Crystal  Symmetry  Theory  Remark  Result
cubic AgInGaBi  F-43m  r²SCAN  -  states at the Fermi level per eV per atom of its element (Bi 6p) 0.15
AgGa5  Cmmm  r²SCAN  elastically unstable  density 7.18 g/cm³